Simulation summary

Q: What does PET-MAD-S 1.6 (machine-learned potential) give for Be2ZnCd2SSe4 (space group Cm) (P1 order with 50% unlike pairs)?
A: The E$_{form}$ is -0.83 eV/atom.

Q: What does DFT-PBEsol give for Fe$_3$Pt$_2$ (space group P$\bar{3}$m1, #164)?
A: The E$_{form}$ is 0.24 eV/atom.

Task: estimate the DFT-r2SCAN result for Ti$_3$Rh$_2$NiGa$_2$Al (space group Amm2, #38).
Answer: E$_{form}$ -0.76 eV/atom

Q: What does DFT-r2SCAN give for Zn$_5$SeTe$_4$ (space group I$\bar{4}$m2, #119)?
A: The E$_{form}$ is -0.61 eV/atom.

Task: estimate the DFT-r2SCAN result for C$_4$GeSi$_7$ (space group P3m1, #156).
Answer: E$_{form}$ 0.68 eV/atom

Task: estimate the MS-B86bl result for C15 TaV2 (space group Fd-3m).
Answer: E$_{form}$ -0.10 eV/atom

Q: What does DFT-r2SCAN give for Sr$_2$LaMn$_2$O$_7$ (space group I4mm, #107) (FM state)?
A: The E$_{form}$ is -2.92 eV/atom.

Task: estimate the r2SCAN+D3(BJ) result for W$_2$Mo$_2$S$_5$Te$_3$ (space group P3m1, #156).
Answer: E$_{form}$ -0.65 eV/atom